Simulation summary

r2SCAN+rVV10 run on Be1 Na1 Sb1 [P6_3/mmc], partner: Mg(0001), face: (1 1 0) finished: interfacial adhesion work W_adh with Mg(0001) at the r²SCAN+rVV10 level = 0.95 J m-2